Simulation summary

When Ca2Ni2Rh (space group Immm) is calculated with r²SCAN, the Drude plasma frequency in the a direction is 4.3 eV, the plasma frequency along the b axis is 3.9 eV and the plasma frequency ω_p along c is 1.6 eV.